Calculated properties

| Compound | System | Method | Remark | Valence band maximum below the vacuum level [eV] |
|---|---|---|---|---|
| Bi2Se2Te | S substituting for Se (6-fold site) in a sheet, 1 in 14 | r²SCAN | doubtful | 5.69 |